Calculations on Nb6BiSb in #200 with DFT-PBE yield a DOS within ~0.4 eV of E_F of 0.556 states/eV per atom.
With DFT-r2SCAN, we obtain for InBP2 in P3m1 (remark: doubtful: the average over energy may be far from the value at the Fermi level itself, and can even change the other way) a DOS within ~0.4 eV of E_F of 0.077 states/eV per atom.
Calculations on a neutral Hf vacancy (site 1 of 4) in Hf4N3 in R3m (28-atom cell) with DFT-r2SCAN yield a DOS within ~0.4 eV of E_F of 0.357 states/eV per atom.
Calculations on a neutral Th vacancy in Th2Ga in I4/mcm (24-atom cell) with DFT-PBEsol yield a DOS within ~0.4 eV of E_F of 1.135 states/eV per atom.
Calculations on NbWS4 in #187 with DFT (LDA) (remark: doubtful) yield a DOS within ~0.4 eV of E_F of 0.361 states/eV per atom.
Calculations on a neutral Ir vacancy in IrCuAl4 in I422 (24-atom cell) with DFT-r2SCAN yield a DOS within ~0.4 eV of E_F of 0.353 states/eV per atom.
Calculations on CoNiB in Ima2 with DFT-PBEsol yield a DOS within ~0.4 eV of E_F of 1.108 states/eV per atom, a spin polarization ratio near the Fermi energy of -16.18 % and a maximum atom-resolved spin moment of 0.280 μ_B.
With DFT-PBEsol, we obtain for neutral Vac_Si (site 3 of 7) in Ta2W2GeSi7 in #8 (supercell of 36 atoms) a DOS within ~0.4 eV of E_F of 0.315 states/eV per atom.
With DFT-PBE, we obtain for Ta_Nb in β-niobium subnitride (16.7% Ta substitution) a DOS within ~0.4 eV of E_F of 0.406 states/eV per atom.
With WC, we obtain for Ti_Nb (site 2 of 3) in TaNb5N6 in #187 (20% Ti substitution) a DOS within ~0.4 eV of E_F of 0.316 states/eV per atom.
With DFT-PBEsol, we obtain for neutral K_i in KCu4S3 in #123 (supercell of 32 atoms) (remark: doubtful) a DOS within ~0.4 eV of E_F of 0.336 states/eV per atom.
With revPBE, we obtain for ZrRu2 in #194 a DOS within ~0.4 eV of E_F of 1.008 states/eV per atom.
Calculations on a neutral In vacancy in YAg4In in F-43m (24-atom cell) with PW91 (remark: doubtful) yield a DOS within ~0.4 eV of E_F of 0.380 states/eV per atom.
Calculations on Ta2WMoP4 in Amm2 with DFT-r2SCAN yield a DOS within ~0.4 eV of E_F of 0.326 states/eV per atom.
Calculations on neutral Vac_Ni in 1T-nickel ditelluride in #164 (supercell of 27 atoms) with PW91 yield a DOS within ~0.4 eV of E_F of 0.568 states/eV per atom.
With DFT (LDA), we obtain for the (11-20) face of nickeline (nickel monoarsenide) in #194 (film 3.6 angstroms in thickness) a DOS within ~0.4 eV of E_F of 0.522 states/eV per atom.